{"formula": "amorphous W36Si14N50 with one W atom replaced by Au", "case": "averaged over sites", "xc": "RPBE on r²SCAN geometries", "remark": "not checked against measurements; a learned potential made the glass; only 2 sites gave a value; sites were chosen for an easy hop of the host's atom", "barrier to hop into a neighbouring W vacancy [eV]": 0.90}